Simulation summary

Calculations on orthorhombic GaIn5P4Sb2 [C222] (uniaxial [010] strain of -0.5%) with DFT-r2SCAN yield a min. optical phonon freq. at Γ (imag. as negative) of 46.65 cm⁻¹.
With DFT-PBEsol, we obtain for PbSnO3 [R3m] a min. optical phonon freq. at Γ (imag. as negative) of 63.39 cm⁻¹, a mean electronic dielectric constant ε∞ of 5.827, an orientationally averaged refractive index in the long-wavelength limit of 2.414 and a double refraction (ne − no) of -0.034.
With PET-MAD-S 1.6+D3(BJ) (machine-learned potential), we obtain for rhombohedral ordered Rb0.8Li0.2H [R-3m] a min. optical phonon freq. at Γ (imag. as negative) of -216.1 cm⁻¹.
With r²SCAN+D4, we obtain for AlGa3Se4 [C2] a min. optical phonon freq. at Γ (imag. as negative) of -96.28 cm⁻¹, a mean electronic dielectric constant ε∞ of 9.028 and an orientationally averaged refractive index in the long-wavelength limit of 3.005.
Calculations on TiPdZn2 [Pmmn] with DFT-PBEsol yield a min. optical phonon freq. at Γ (imag. as negative) of 78.13 cm⁻¹, a λe-ph of 0.259 and a conduction-electron mean free path at 300 K of 5.861 nm.
With DFT-HSE06, we obtain for tetragonal In2Pt2CdMg [P-4m2] a min. optical phonon freq. at Γ (imag. as negative) of 74.36 cm⁻¹.
Calculations on rhombohedral β-CuCNS with DFT-r2SCAN yield a min. optical phonon freq. at Γ (imag. as negative) of 113.0 cm⁻¹.
Calculations on CrTiWN3 [P3m1] with PET-OMat-S (machine-learned potential) yield a min. optical phonon freq. at Γ (imag. as negative) of 106.0 cm⁻¹.
Calculations on delafossite CuScO2 [R-3m] (+1.5% biaxial (11-20) strain at constant perpendicular cell length) with DFT-HSE06 yield a min. optical phonon freq. at Γ (imag. as negative) of 139.1 cm⁻¹.
With PET-OMat-S (machine-learned potential), we obtain for rhombohedral Mo2Si3C5 [R3m] (biaxially strained by +2% in the (0001) plane) a min. optical phonon freq. at Γ (imag. as negative) of 57.21 cm⁻¹.
Calculations on rhombohedral ZnAuPdLa [R3m] (in the LaPdCuZn lattice) with SevenNet-l3i5 (machine-learned potential) yield a min. optical phonon freq. at Γ (imag. as negative) of 61.40 cm⁻¹.
With DFT-r2SCAN, we obtain for cubic Na3TeF [Pm-3m] (biaxially strained by -1.6% in the (001) plane) a min. optical phonon freq. at Γ (imag. as negative) of 115.3 cm⁻¹.
With MACE-MPA-0 (machine-learned potential), we obtain for MgCuO2 [P4/mmm] a min. optical phonon freq. at Γ (imag. as negative) of -220.9 cm⁻¹.
Calculations on tetragonal GaAuTe2 [I-42d] with DFT-PBEsol yield a min. optical phonon freq. at Γ (imag. as negative) of 25.13 cm⁻¹.
With DFT-PBEsol, we obtain for Ga5BAs6 [Pmm2] a min. optical phonon freq. at Γ (imag. as negative) of 57.61 cm⁻¹, an average lattice thermal conductivity at 300 K of 21.43 W m⁻¹ K⁻¹ and an average lattice thermal conductivity of the isotopically pure crystal at 300 K of 21.81 W m⁻¹ K⁻¹.
Calculations on tetragonal V2Sr3O6 [I4/mmm] with DFT-PBEsol (remark: doubtful) yield a min. optical phonon freq. at Γ (imag. as negative) of 94.96 cm⁻¹.
Calculations on trigonal V2WTaC4 [P3m1] with PET-OMat-S (machine-learned potential) yield a min. optical phonon freq. at Γ (imag. as negative) of 101.0 cm⁻¹.
Calculations on orthorhombic Ni5Mn [Cmmm] with DFT-PBEsol yield a min. optical phonon freq. at Γ (imag. as negative) of 192.1 cm⁻¹.
Calculations on tetragonal ZrY2N3 [I4/mmm] with DFT-PBEsol yield a min. optical phonon freq. at Γ (imag. as negative) of 166.6 cm⁻¹.
Calculations on hexagonal NbS [P-6m2] (biaxially strained by -1% in the (10-10) plane) with rev-vdW-DF2 yield a min. optical phonon freq. at Γ (imag. as negative) of 362.1 cm⁻¹.
Calculations on AlInTeS5 [P1] with DFT-PBEsol yield a min. optical phonon freq. at Γ (imag. as negative) of 45.19 cm⁻¹, a mean electronic dielectric constant ε∞ of 7.420 and an orientationally averaged refractive index in the long-wavelength limit of 2.724.
With DFT-HSE06, we obtain for orthorhombic CuRuNb2 [Cmmm] a min. optical phonon freq. at Γ (imag. as negative) of 122.5 cm⁻¹.
With DFT-PBEsol, we obtain for monoclinic Pt3PdS4 [C2/m] a min. optical phonon freq. at Γ (imag. as negative) of -95.71 cm⁻¹.
Calculations on monoclinic Ga2In3P2Sb3 [C2] (biaxially strained by +0.8% in the (010) plane) with MACE-MPA-0 (machine-learned potential) yield a min. optical phonon freq. at Γ (imag. as negative) of 59.71 cm⁻¹.